RbHSeO4 (P1), neutral H vacancy (site 2 of 3), 42-atom cell; DFT (PBEsol); total magnetization of the cell: 1 Bohr magnetons; maximum local spin moment: 0.384 Bohr magnetons
triclinic B5P2AsBiSb (No. 1); HSE06 hybrid DFT; theoretical VBM–CBM gap: 1.43 eV
inverse Heusler Fe2CoAl; r2SCAN meta-GGA (remark: doubtful); B_0: 165 GPa
HfZr2N (Cmc21), (100) surface, 6.4 Å film; DFT (PBEsol); WF: 3.21 eV
tetragonal Ti3MoRuCo (No. 99), substitutional Nb on the Mo site, 1 in 4; DFT (PBEsol); mean density of states in a window of roughly ±0.4 eV centred on E_F: 0.812 states/eV per atom
tetragonal Ta5Ru(110) slab (No. 123), 11.3 Å film; HSEsol+SOC (remark: doubtful: it includes the strain energy of another functional's geometry); E_surf: 3.03 J m-2
tetragonal TaNi6In (No. 123), neutral Ni vacancy defect (next to 4 In and 8 Ni), 32-atom cell, from the pure elements; BEEF-vdW (remark: doubtful: it includes the strain energy of another functional's geometry); energy of formation: 0.78 eV
Mg5YPt (Cmcm), Cu substituting for Pt, 1 in 6; HSEsol; mean density of states in a window of roughly ±0.4 eV centred on E_F: 0.403 states/eV per atom
triclinic ordered AgAlSTe0.5Se0.5 (No. 1); WC (remark: doubtful: it includes the strain energy of another functional's geometry); mixing energy relative to AgAlSTe and AgAlSSe in the Cc structure: 4.977 meV/atom
cubic KNaMnH6 (No. 216); DFT (PBEsol); total magnetic moment per atom: 0.33 Bohr magnetons per atom
orthorhombic GaAl5PAs5 (No. 25), neutral As vacancy defect (site 2 of 5), 24-atom cell, from the pure elements; HSE06 hybrid DFT (remark: doubtful: it includes the strain energy of another functional's geometry); energy of formation: 4.00 eV
monoclinic PdNi4(100) slab (No. 12), 7.2 Å film; PBEsol+SOC; WF: 4.93 eV